Computed values

formula  space group  system  theory  remark  formation energy [eV]
hexagonal AgCu$_{6}$In  P$\bar{6}$m2  neutral O$_\text{i}$ center, 24-atom supercell, referenced to the pure elements  BEEF-vdW  doubtful: it includes the strain energy of another functional's geometry  0.2
rhombohedral Nb$_{7}$Rh  R$\bar{3}$m  neutral H$_\text{i}$ center, in the niobium-rich limit, using a cell of 32 atoms  DFT (LDA)  doubtful: it includes the strain energy of another functional's geometry  -0.6